DFT results

According to r²SCAN+U, CsMnPO3F3 (C2221) has an energy above hull of 7 meV/atom and a density of 3.77 g/cm³.